Calculations on an O atom (bonded to 2 In and 2 Zn at 1.94 to 2.36 Å) in a-InZnO (In:Zn = 1:2) (defect-free, quenched sample 2) with LAK on r2SCAN geometries (remark: such values missed their lab check; a learned potential made the glass) yield a quadrupole coupling C_Q of ¹⁷O of -2.93 MHz.
With LAK on r2SCAN geometries, we obtain for an O atom (bonded to 3 Ga at 1.86 to 2.10 Å) in amorphous InGaZnO₄ generated with a cooling rate of 3 K/ps (defect-free, quenched sample 1) (remark: such values missed their lab check; a learned potential made the glass) a quadrupole coupling C_Q of ¹⁷O of 4.51 MHz.
With LAK on r2SCAN geometries, we obtain for an O atom (bonded to 3 Ga; 3.52 Å from the defect) at interstitial H (charge -1; as a hydroxyl; nearest metals Ga at 2.3 Å, In at 2.5 Å, In at 2.7 Å, In at 2.9 Å and Zn at 3.2 Å) in a-In–Ga–Zn–O with cation ratio In:Ga:Zn = 2:2:1 (remark: such values missed their lab check; a learned potential made the glass; metals trap two of the electrons, and in HSE06 such forms are almost never as stable as charge +1) a quadrupole coupling C_Q of ¹⁷O of 5.29 MHz.
Calculations on an O atom (bonded to 2 In and 1 Zn; 3.83 Å from the defect) at interstitial H (charge -1; as a hydroxyl; nearest metals Zn at 2.0 Å, Zn at 2.2 Å, Zn at 2.6 Å, In at 2.6 Å and Zn at 2.7 Å) in a-InZnO (In:Zn = 1:3) with LAK on r2SCAN geometries (remark: such values missed their lab check; a learned potential made the glass; it may ionize in a larger cell; metals trap two of the electrons, and in HSE06 such forms are almost never as stable as charge +1; the sign means little, as η is near 1) yield a quadrupole coupling C_Q of ¹⁷O of -4.03 MHz.
With r2SCAN meta-GGA, we obtain for an O atom (bonded to 1 Ga and 2 Zn at 1.83 to 1.94 Å) in a-In–Ga–Zn–O with cation ratio In:Ga:Zn = 1:1:2 (defect-free, quenched sample 4) (remark: such values missed their lab check; a learned potential made the glass) a quadrupole coupling C_Q of ¹⁷O of 4.91 MHz and a field-gradient asymmetry η of 0.58.
Calculations on an O atom (bonded to 3 Ga; 2.79 Å from the defect) at an O vacancy (charge 0; the missing O was bonded to 3 Ga; nearest metals Ga at 1.4 Å, Ga at 1.6 Å, Ga at 2.1 Å, Ga at 2.8 Å and Ga at 3.4 Å) in a-In–Ga–Zn–O with cation ratio In:Ga:Zn = 1:4:1 with HSE06 on r2SCAN geometries (remark: such values missed their lab check; a learned potential made the glass) yield a quadrupole coupling C_Q of ¹⁷O of 6.23 MHz.
With LAK on r2SCAN geometries, we obtain for an O atom (bonded to 3 In; 2.71 Å from the defect) at interstitial H (charge -1; as a hydroxyl; nearest metals In at 2.5 Å, Zn at 2.7 Å, In at 2.7 Å, In at 2.8 Å and In at 3.1 Å) in a-In–Ga–Zn–O with cation ratio In:Ga:Zn = 3:1:1 (remark: such values missed their lab check; a learned potential made the glass; it may ionize in a larger cell; metals trap two of the electrons, and in HSE06 such forms are almost never as stable as charge +1; includes a lasting rearrangement of the glass) a quadrupole coupling C_Q of ¹⁷O of 4.71 MHz.
With r2SCAN meta-GGA, we obtain for an O atom (bonded to 3 In and 1 Ga; 3.53 Å from the defect) at interstitial H (charge -1; as a hydroxyl; nearest metals Zn at 2.5 Å, In at 2.8 Å, In at 2.8 Å, Ga at 3.0 Å and Ga at 3.1 Å) in amorphous In-Ga-Zn oxide (In:Ga:Zn = 4:1:1) (remark: such values missed their lab check; a learned potential made the glass; it may ionize in a larger cell; metals trap two of the electrons, and in HSE06 such forms are almost never as stable as charge +1) a quadrupole coupling C_Q of ¹⁷O of -2.22 MHz and a field-gradient asymmetry η of 0.53.
Calculations on an O atom (bonded to 4 Ga; to 2 Ga without the defect; 3.82 Å from the defect) at an O vacancy holding two H (charge 0; as two H on metals; the missing O was bonded to 3 Ga; nearest metals Ga at 1.6 Å, Ga at 2.2 Å, Ga at 3.1 Å, Zn at 3.2 Å and Ga at 3.3 Å) in a-GaZnO (Ga:Zn = 2:1) with LAK on r2SCAN geometries (remark: such values missed their lab check; a learned potential made the glass) yield a quadrupole coupling C_Q of ¹⁷O of 3.31 MHz.
With r2SCAN meta-GGA, we obtain for an O atom (bonded to 1 In and 3 Zn; 2.74 Å from the defect) at interstitial H (charge -1; as H on metal; nearest metals Zn at 1.8 Å, In at 1.9 Å, Zn at 2.0 Å, Zn at 3.0 Å and In at 3.1 Å) in a-InZnO (In:Zn = 1:1) (remark: such values missed their lab check; a learned potential made the glass; it may ionize in a larger cell; usually not the lowest form at this charge; the sign means little, as η is near 1) a quadrupole coupling C_Q of ¹⁷O of 2.34 MHz and a field-gradient asymmetry η of 0.94.
With LAK on r2SCAN geometries, we obtain for an O atom (of a hydroxyl; neighbours Ga at 1.95 Å (which has 5 O), Ga at 2.03 Å (6 O), In at 2.32 Å (5 O); H at 0.994 Å; 0.99 Å from the defect) at interstitial H (charge +1; as a hydroxyl; nearest metals Ga at 2.5 Å, Ga at 2.6 Å, Ga at 2.6 Å, In at 2.8 Å and In at 2.9 Å) in a-InGaO (In:Ga = 2:1) (remark: such values missed their lab check; a learned potential made the glass) a quadrupole coupling C_Q of ¹⁷O of -5.39 MHz and a field-gradient asymmetry η of 0.75.
With r2SCAN meta-GGA, we obtain for an O atom (bonded to 2 In, 1 Ga and 1 Zn; 2.83 Å from the defect) at an O vacancy holding two H (charge +2; as one H on metal and a hydroxyl; the missing O was bonded to 2 In and 1 Zn; nearest metals In at 1.9 Å, Zn at 2.3 Å, In at 2.6 Å, Ga at 2.9 Å and Ga at 3.3 Å) in a-In–Ga–Zn–O with cation ratio In:Ga:Zn = 3:2:1 (remark: such values missed their lab check; a learned potential made the glass) a quadrupole coupling C_Q of ¹⁷O of 2.19 MHz and a field-gradient asymmetry η of 0.60.
With r2SCAN meta-GGA, we obtain for an O atom (bonded to 1 Ga and 3 Zn; 2.75 Å from the defect) at interstitial H (charge +1; as a hydroxyl; nearest metals Zn at 2.3 Å, Ga at 2.4 Å, Zn at 2.7 Å, In at 2.8 Å and Ga at 2.9 Å) in a-In–Ga–Zn–O with cation ratio In:Ga:Zn = 3:1:2 (remark: such values missed their lab check; a learned potential made the glass) a quadrupole coupling C_Q of ¹⁷O of -2.37 MHz and a field-gradient asymmetry η of 0.20.
Calculations on an O atom (bonded to 4 In; 3.95 Å from the defect) at interstitial H (charge -1; as a hydroxyl; nearest metals In at 2.4 Å, In at 2.7 Å, In at 2.7 Å, In at 2.7 Å and In at 2.8 Å) in amorphous In-Zn oxide (In:Zn = 5:1) with LAK on r2SCAN geometries (remark: such values missed their lab check; a learned potential made the glass; it may ionize in a larger cell; metals trap two of the electrons, and in HSE06 such forms are almost never as stable as charge +1) yield a quadrupole coupling C_Q of ¹⁷O of -1.51 MHz.
Calculations on an O atom (bonded to 1 Ga and 2 Zn at 1.84 to 1.95 Å) in amorphous In-Ga-Zn oxide (In:Ga:Zn = 1:1:4) (defect-free, quenched sample 3) with r2SCAN meta-GGA (remark: such values missed their lab check; a learned potential made the glass) yield a quadrupole coupling C_Q of ¹⁷O of 4.71 MHz and a field-gradient asymmetry η of 0.79.
Calculations on an O atom (bonded to 1 In, 1 Ga and 1 Zn; 3.51 Å from the defect) at interstitial H (charge -1; as H on metal; nearest metals Zn at 1.6 Å, Ga at 1.8 Å, Zn at 2.8 Å, Zn at 2.9 Å and Ga at 2.9 Å) in a-In–Ga–Zn–O with cation ratio In:Ga:Zn = 1:3:2 with HSE06 on r2SCAN geometries (remark: such values missed their lab check; a learned potential made the glass; usually not the lowest form at this charge) yield a quadrupole coupling C_Q of ¹⁷O of 5.05 MHz.
With r2SCAN meta-GGA, we obtain for an O atom (bonded to 1 In and 2 Ga at 1.86 to 2.14 Å) in amorphous In-Ga oxide (In:Ga = 3:1) (defect-free, quenched sample 1) (remark: such values missed their lab check; a learned potential made the glass) a quadrupole coupling C_Q of ¹⁷O of 4.52 MHz and a field-gradient asymmetry η of 0.35.
Calculations on an O atom (bonded to 2 In and 1 Ga; 3.13 Å from the defect) at an O vacancy (charge 0; the missing O was bonded to 1 In and 2 Ga; nearest metals In at 1.5 Å, Ga at 1.7 Å, Ga at 2.8 Å, Zn at 3.2 Å and Zn at 3.3 Å) in a-In–Ga–Zn–O with cation ratio In:Ga:Zn = 2:1:1 with r2SCAN meta-GGA (remark: such values missed their lab check; a learned potential made the glass) yield a quadrupole coupling C_Q of ¹⁷O of 5.86 MHz and a field-gradient asymmetry η of 0.43.
With HSE06 on r2SCAN geometries, we obtain for an O atom (bonded to 3 In; 3.25 Å from the defect) at an O vacancy (charge 0; the missing O was bonded to 4 In; nearest metals In at 1.8 Å, In at 2.2 Å, In at 2.3 Å, In at 2.5 Å and In at 3.7 Å) in a-In–Ga–Zn–O with cation ratio In:Ga:Zn = 5:1:3 (remark: such values missed their lab check; a learned potential made the glass) a quadrupole coupling C_Q of ¹⁷O of 4.75 MHz.
Calculations on an O atom (bonded to 4 In; 3.19 Å from the defect) at interstitial H (charge -1; as a hydroxyl; nearest metals Ga at 2.3 Å, Ga at 2.4 Å, Ga at 2.5 Å, In at 2.5 Å and In at 2.8 Å) in amorphous In-Ga-Zn oxide (In:Ga:Zn = 2:3:1) with LAK on r2SCAN geometries (remark: such values missed their lab check; a learned potential made the glass; it may ionize in a larger cell; metals trap two of the electrons, and in HSE06 such forms are almost never as stable as charge +1; the sign means little, as η is near 1) yield a quadrupole coupling C_Q of ¹⁷O of 1.88 MHz.
With LAK on r2SCAN geometries, we obtain for an O atom (bonded to 1 In and 2 Ga; 3.13 Å from the defect) at an O vacancy (charge 0; the missing O was bonded to 1 In and 2 Ga; nearest metals Ga at 1.4 Å, Ga at 2.0 Å, In at 2.1 Å, Ga at 3.4 Å and Ga at 3.4 Å) in a-InGaO (In:Ga = 1:2) (remark: such values missed their lab check; a learned potential made the glass) a quadrupole coupling C_Q of ¹⁷O of 5.44 MHz.
With LAK on r2SCAN geometries, we obtain for an O atom (bonded to 1 In, 2 Ga and 1 Zn at 1.89 to 2.29 Å) in a-In–Ga–Zn–O with cation ratio In:Ga:Zn = 1:2:1 (defect-free, quenched sample 3) (remark: such values missed their lab check; a learned potential made the glass; the sign means little, as η is near 1) a quadrupole coupling C_Q of ¹⁷O of 0.64 MHz.
Calculations on an O atom (bonded to 2 In and 2 Zn at 1.91 to 2.26 Å) in a-In–Ga–Zn–O with cation ratio In:Ga:Zn = 4:2:3 (defect-free, quenched sample 5) with HSE06 on r2SCAN geometries (remark: such values missed their lab check; a learned potential made the glass) yield a quadrupole coupling C_Q of ¹⁷O of 2.09 MHz.
Calculations on an O atom (bonded to 1 In and 2 Ga at 1.83 to 2.13 Å) in amorphous In-Ga-Zn oxide (In:Ga:Zn = 1:3:6) (defect-free, quenched sample 2) with r2SCAN meta-GGA (remark: such values missed their lab check; a learned potential made the glass) yield a quadrupole coupling C_Q of ¹⁷O of 4.58 MHz and a field-gradient asymmetry η of 0.78.